| compound | space group | system | method | theoretical band gap [eV] |
|---|---|---|---|---|
| Ta5Fe | P4/mmm | (101) surface, 6.0 Å film | HSE06 | 0.0 |